Calculated properties

r2SCAN gives trigonal titanium molybdenum nitride TiMoN2 (#164) (62% unlike-species pairs, P-3m1 ordering) a density of states within about 0.4 eV of the Fermi energy of 0.363 states/eV per atom.

LDA predicts that tetragonal tin cadmium oxide SnCdO2 (#99) (lattice fixed to that of SnZnO2) has a computed Eg of 0.0 eV.

r2SCAN gives MoPAs (Cm) (+1.6% uniaxial strain along [100]) a maximum first-shell bond length around molybdenum of 3.241 Å and a mean transverse strain ε_trans of -0.318 %.

PBEsol gives trigonal indium aluminum phosphide InAl2P3 (#156) (lattice fixed to that of InAl2As3) an elastic constant C33 of 112.3 GPa and an elastic constant C44 of 34.39 GPa.

LDA predicts that La2SSe2 (P-6m2) (-1% biaxial strain in the (10-10) plane) has an atomic volume of 33 Å³ per atom.

PBEsol predicts that CdIn2S4 (Fd-3m) has a hole effective mass mh* harmonically averaged over directions of 0.932 m_e. Measurements on it find a hole mass of 0.3 m_e.

optB86b-vdW gives monoclinic SnPtS2Se2 (#6) an electron effective mass m* of 0.69 m_e.

PBEsol predicts that hexagonal zirconium rhenium sulfide ZrReS4 (#187) (remark: doubtful) has a net magnetization of 0.0 Bohr magnetons per atom.